Computed values

CHCHC(ads) → CHC(ads) + CH(ads) on Ru(10-15); harmonic transition-state theory on optB88-vdW//rev-vdW-DF2 (remark: the same calculation in rev-vdW-DF2 missed its lab check on barriers); log10 k_fwd (s⁻¹) at 200 °C: -0.5; log10 k_fwd (s⁻¹) at 300 °C: 1.9; log10 k_fwd (s⁻¹) at 400 °C: 3.6; log10 of the reverse rate coefficient in s⁻¹ per surface site at 300 °C, for unit coverages of the reacting species: -1.6